DFT (r2SCAN) predicts that Si on Al's site in alpha-AlF3 (R-3c) has a QTAIM charge of the Si atom with the defect in the +1 charge state of 3.45 e and a QTAIM charge of the Si atom with the defect in the -1 charge state of 1.83 e.
scalar-relativistic CCSD(T) gives an isolated pair of neutral Ge and Bi atoms (lowest electronic state found, relative to the separate atoms) (remark: not checked against measurements; lacks spin-orbit coupling, which matters here) a pair potential V(r) at r = 1.1 Å of 141.7 eV, a pair potential V(r) at r = 1.2 Å of 90.19 eV, a pair potential V(r) at r = 1.3 Å of 57.96 eV, a pair potential V(r) at r = 1.4 Å of 37.28 eV, a pair potential V(r) at r = 1.5 Å of 23.71 eV and a pair potential V(r) at r = 1.6 Å of 14.67 eV.
DFT (r2SCAN) gives cleavage fracture on (10-10) planes in Be (P6_3/mmc, No. 194) (cut between atomic planes 1.31 Å apart) (remark: not checked against measurements) a relaxed work of separation W_sep in the 1×1 surface cell (both surfaces combined) of 3.92 J/m^2, a rigid decohesion energy (sum over both surfaces, no relaxation) of 4.10 J/m^2, a theoretical cohesive strength for rigid-block separation of 34.7 GPa, an opening displacement at peak traction of 0.54 Å and an unrelaxed cleavage energy per broken bond of 0.34 eV.
rev-vdW-DF2//r²SCAN+rVV10 predicts that (benzene)(1,3-cyclohexadiene)ruthenium adsorbed on amorphous MoO3, OH coverage 4.1 nm⁻² (native MoOx model) (1.46 nm² cell) (remark: not checked against measurements; one patch of a glass that a learned potential made) has an E_ads of the molecule (negative = bound) of -1.46 eV.
r²SCAN on r²SCAN+rVV10 geometries predicts that the reaction Si-O + H2O → Si-OH + H-O of one molecule with one Si-O bond in amorphous silicon oxyfluoride (SiOF) whose F atomic fraction is 7% (represented by Si36F8O68) (at one 1.62 Å bond picked as typical, with the attacked Si bonded to 4 O, and the leaving O to 2 Si at an angle of 150° to the bond) (remark: not checked against measurements; the glass is a bond-switching model) has an E(pre-reaction complex) − E(empty glass) − E(free molecule) of -0.30 eV.
r²SCAN+rVV10 predicts that (benzene)(1,3-cyclohexadiene)ruthenium adsorbed on a full inhibitor layer of bis(dimethylamino)dimethylsilane (bound by SiMe2(NMe2)2 → SiC4H12N* + C2H6N*; 1.1 per nm²) on clean (100)-oriented TiN surface (1.78 nm² cell) (remark: not checked against measurements; its electronic state is in doubt) has an E_ads of the molecule (negative = bound) of -0.75 eV.
DFT (r2SCAN) predicts that an O atom (bonded to 1 In, 1 Ga and 2 Zn; 3.68 Å from the defect) at an O vacancy holding one H (charge +1; as H on metal; the missing O was bonded to 2 Ga and 1 Zn; nearest metals Ga at 1.8 Å, Zn at 2.1 Å, Ga at 2.3 Å, Zn at 2.9 Å and In at 3.2 Å) in a-In–Ga–Zn–O with cation ratio In:Ga:Zn = 2:1:2 (remark: such values missed their lab check; a learned potential made the glass) has a ¹⁷O NMR quadrupolar coupling parameter C_Q of 3.36 MHz and an electric field gradient asymmetry parameter of 0.52.
PBEsol on r²SCAN geometries predicts that vacancy-assisted Mo migration in Zr (P6_3/mmc, No. 194) (on Zr's site, paired with a vacancy of Zr) (remark: the same calculation in r2SCAN missed its lab check on differences between solutes; a lower path may be missing) has a Q with thermal equilibrium vacancies of 2.60 eV and a diffusion activation energy at constant vacancy concentration of 0.43 eV.
RPBE//rev-vdW-DF2 gives the dissociation of adsorbed CH3CH(CH3)OH into adsorbed CH3CH(CH2)OH and H on F-precovered Ir(111) (11.6 F atoms per nm²) (1.03 nm² cell) an ETS − EIS, with the adsorbed reactant as initial state of 0.69 eV and a ΔΔE_TS (covered − clean, each vs. gas phase) of -1.09 eV.
ωB97M-V without VV10//ωB97X-D3(BJ) gives gaseous NEt2 (name: diethylaminyl radical) (remark: not checked against measurements) a mean static electronic polarisability of 9.40 Å3.
r²SCAN on r²SCAN+rVV10 geometries predicts that the reaction La-O + NH3 → La-NH2 + H-O of one molecule with one La-O bond in amorphous LaAlO3 (lowest found in a search over such bonds) (remark: barely checked against measurements; a learned potential made the glass; probably about 0.2 eV too low, to judge by coupled cluster on molecules; the search is unsure in glasses with a metal; the attacked bond doesn't fully break) has an ETS (vs. free gas + empty glass) of -0.16 eV.
PBE0-D3(BJ)//ωB97X-D3(BJ) gives the gas-phase reaction HfCpCl3 + Si(OSiH3)3 → HfCpCl2 + SiCl(OSiH3)3 (second reactant: a molecular model of an E′ centre, which is a threefold Si with an unpaired electron; surface modeled: silica) (remark: not checked against measurements; strong spin-orbit coupling is left out) an enthalpy change from reactants to products at 298 K of -9.3 kJ/mol.
ωB97X-D3(BJ) predicts that gaseous WO2Cl has a dipole moment μ of 2.35 D.
ωB97M-V//r²SCAN+rVV10 predicts that AsH3 adsorbed on amorphous SiO2 with 4.1 Si-CH3 per nm² (coverage 0.69 per nm², intact) (remark: not checked against measurements; one small patch, and a learned potential made the glass) has an adsorption energy (negative if bound) of -0.33 eV.
DFT (LDA) predicts that perovskite-phase NdLuO3 (stress-free, space group Pnma, pseudocubic axes a ≤ b ≤ c, single domain at 0 K and fixed strain) has a static dielectric constant along a of 22.0, a static relative permittivity along the b axis of 22.0 and a c-axis static κ of 26.8.
PBE0-D3(BJ)//ωB97X-D3(BJ) predicts that the gas-phase ion-pair formation e⁻ + B(CF3)Cl2 → B(CF3)Cl⁺ + Cl⁻ + e⁻ (remark: not checked against measurements) has a 0 K thermochemical threshold energy of 9.90 eV.
r²SCAN+rVV10 predicts that regular Al–O bond near the interface between amorphous InGaZnO4 and amorphous Al2O3 on top of it (0.8 Å into the amorphous Al2O3 from interface 2, total charge 0, reaction: Al-O + H2 → Al-H + H-O) (remark: one path at one site in one model; not checked against measurements) has a reaction energy of 0.56 eV.
optB88-vdW//rev-vdW-DF2 predicts that Ru(0001) with adsorbed CCHCHCHCC (remark: the same calculation in rev-vdW-DF2 missed its lab check) has a formation energy relative to CH4(g) and H2(g) of 5.82 eV.
ωB97X-D3(BJ) predicts that the reaction of SiH2Cl2 with SiH4 to form SiH3SiH2Cl and HCl in the gas phase has an entropy of activation at 298 K with respect to the free reactants (singlet channel, 1 bar standard state) of -133.1 J/(mol K) and a zero-point energy correction to the activation enthalpy from separated reactants (singlet pathway) of -0.6 kJ/mol.
optB88-vdW//rev-vdW-DF2 predicts that a RhSi(011) slab (Pnma, No. 62) (outer planes as cut: Si2/Si2/Rh2/Rh2 at depths of 0.0/1.1/1.8/2.1 Å, axes: 5.6 × 3.1 × 6.4 Å) (remark: not checked against measurements) has an electron work function of 4.61 eV.
r²SCAN with semicore states predicts that a Zn atom (bonded to 5 O at 2.01 to 2.18 Å) in a-In–Ga–Zn–O with cation ratio In:Ga:Zn = 1:1:2 (defect-free, quenched sample 6) (remark: such values missed their lab check; a learned potential made the glass) has a zinc-67 quadrupolar coupling C_Q of -10.8 MHz.
r²SCAN+rVV10 + harmonic transition-state theory on rescaled rev-vdW-DF2 geometries and vibrations predicts that outward diffusion of H at the Si-terminated IrSi(011) surface (axes b < a < c, the most weakly bound atom of an adsorbed layer of 10.2 H atoms/nm² (8 per cell), with the others left on the surface, from its most stable site 2.15 to 4.3 Å deep to that up to 2.15 Å deep, no tunneling) (remark: not checked against measurements; a whole plane shifted sideways, so it may depend on the slab's size) has a base-10 logarithm of the rate constant in s⁻¹ at 200 °C of 7.3, a base-10 logarithm of the rate constant in s⁻¹ at 300 °C of 8.3 and a base-10 logarithm of the rate constant in s⁻¹ at 400 °C of 8.9.
r²SCAN+rVV10//rev-vdW-DF2 gives the reaction Ta(HN(CH3)2)(N(CH3)2)(NH)* → Ta(N(CH3)2)(NH)* + HN(CH3)2* on N-terminated ε-TaN(10-11) (remark: the same calculation in rev-vdW-DF2 missed its lab check) an ETS − EIS, with the adsorbed reactant as initial state of 1.43 eV.
scalar-relativistic r²SCAN predicts that the Rh–Ag pair (neutral atoms, isolated) (lowest electronic state found, positive if the Ag end is positive) has a μ(R = 2.4 Å) of -0.31 D.
DFT-PBEsol gives L21 AlNbRu2 (remark: not checked against measurements; it has a gap in HSE06, so may be no metal) a specific Sharvin conductance, (001) plane of 0.0833 ×10¹⁵ S/m², a specific Sharvin conductance, (110) plane of 0.0870 ×10¹⁵ S/m², a specific Sharvin conductance, (111) plane of 0.0883 ×10¹⁵ S/m² and an average Sharvin conductance per unit area over all plane orientations of 0.0865 ×10¹⁵ S/m².
PBE0-D3(BJ)//ωB97X-D3(BJ) gives gaseous NS⁻ (triplet, anion of: nitrogen monosulfide) (remark: the singlet is spin-contaminated, so the true gap is probably about twice this) an E(singlet) − E(triplet) of 0.31 eV.
detailed balance with unit sticking on optB88-vdW//rev-vdW-DF2 gives Mo(N(CH3)2)4 adsorbed on Si-terminated Mo3Si(110) (remark: the same calculation in rev-vdW-DF2 missed its lab check on binding energies; an adsorbed state has a lower form, perhaps behind a barrier) a log10 of the desorption rate constant in s⁻¹ at 200 °C of 3.9, a log10 of the desorption rate constant in s⁻¹ at 300 °C of 6.2 and a log10 of the desorption rate constant in s⁻¹ at 400 °C of 7.9.
r²SCAN+rVV10 gives a 4-layer stack of H-MoTe2 in AbA BcB CbC BaB stacking (sites lettered from the bottom, anions in capitals) (remark: not checked against measurements) a binding energy per interface between layers of 21.96 meV/Å^2, an electrostatic potential difference (vacuum above minus vacuum below) of -104.2 mV and an out-of-plane 2D polarization (positive upward) of -0.923 pC/m.
LAK on r²SCAN geometries gives an O atom (bonded to 2 Ga and 1 Zn; 2.60 Å from the defect) at an O vacancy holding one H (charge +1; as H on metal; the missing O was bonded to 2 Ga and 2 Zn; nearest metals Ga at 1.8 Å, Zn at 2.0 Å, Ga at 2.5 Å, Zn at 2.7 Å and Zn at 2.9 Å) in Ga-Zn-O in the amorphous phase (Ga:Zn at. ratio 1:1) (remark: such values missed their lab check; a learned potential made the glass) a ¹⁷O NMR quadrupolar coupling parameter C_Q of 4.67 MHz.
HSE06 on r²SCAN geometries gives a Ga atom (bonded to 4 O; 3.90 Å from the defect) at interstitial H (charge +1; as a hydroxyl; nearest metals Ga at 2.4 Å, Zn at 2.6 Å, Zn at 2.7 Å, Zn at 2.8 Å and Ga at 3.2 Å) in a-In–Ga–Zn–O with cation ratio In:Ga:Zn = 1:3:6 (remark: such values missed their lab check; a learned potential made the glass; the sign means little, as η is near 1) a ⁷¹Ga QCC (C_Q) of 9.5 MHz.
ωB97M-V without VV10//ωB97X-D3(BJ) gives gaseous MgCl(SMe) (name: chloro(methanethiolato)magnesium) (remark: not checked against measurements) a mean static electronic polarisability of 10.9 Å3.
PBE0-D3(BJ)/SMD//B3LYP-D4 gives the aqueous cleavage of the Si-N bond of Si(OH)3-NH2 (a cluster model of silicon nitride) by NH2OH (by its O) (3 further explicit waters, etchant at 1 mol/L, associative path) (remark: this method missed its lab check; in ωB97M-V/SMD it lies below a neighboring minimum, so is no barrier from that side) a Gibbs free energy change from the isolated reactants to the second transition state (hydrogen transfer) at 25 °C of 14.4 kJ/mol.